Calculated properties

ordered ReSTe0.5Se0.5 (Imm2) ((1,1) superlattice) was studied in PET-MAD-S 1.6 (machine-learned potential), where its Θ_D (elastic) equals 282.5 K.
Within PBEsol, ordered Sc0.5In0.5N (P-4m2) ((1,1) superlattice) is found to have a Θ_D (elastic) of 395.5 K.
dinickel nitride (Pnnm) was studied in SevenNet-0 (machine-learned potential) (remark: doubtful: it relaxed to a cell whose proportions differ from the given one's by over 8%), where its Θ_D (elastic) equals 288.0 K.
Within PBEsol, MgAgAs (P4/nmm) is found to have a Θ_D (elastic) of 267.2 K.
Within HSE06, Sr2LiCuP2 (Pmm2) ((1,1) superlattice) is found to have a Θ_D (elastic) of 371.1 K.
Within PET-OMAD-S (machine-learned potential), Cu3Ru3Ir2 (P-6m2) (1 + 1 superlattice) is found to have a Θ_D (elastic) of 368.0 K.
Within PET-OMat-S (machine-learned potential), Nb3TaTiMo2 (R3m) ((1,1) superlattice) is found to have a Θ_D (elastic) of 234.9 K.
Within PBEsol, BaSrCaMg (Pm) (2 + 2 superlattice) is found to have a Θ_D (elastic) of 134.8 K.
NiSiGe (P4/mmm) ((2,2) superlattice) was studied in PBEsol, where its Θ_D (elastic) equals 360.1 K.
Within PBEsol, VWB4 (Pmmm) (1 + 1 superlattice) is found to have a Θ_D (elastic) of 758.8 K.
Within HSE06, Mg2LiY (P4/mmm) ((1,1) superlattice) is found to have a Θ_D (elastic) of 311.2 K.
CoPdPt6Si4 (Pm) was studied in PET-OMat-S (machine-learned potential), where its Θ_D (elastic) equals 213.5 K.
YZrNi2Al (Imm2) was studied in PET-OMat-S (machine-learned potential), where its Θ_D (elastic) equals 273.9 K.
Within MACE-MPA-0 (machine-learned potential), Ti2Fe3Pt3 (Pmmm) is found to have a Θ_D (elastic) of 372.2 K.
Within r²SCAN, Yb2PdPtSb2 (Pmn2_1) ((2,2) superlattice) is found to have a Θ_D (elastic) of 218.3 K.
Within MACE-MPA-0 (machine-learned potential), LaCl2I (P2_1/m) is found to have a Θ_D (elastic) of 192.4 K.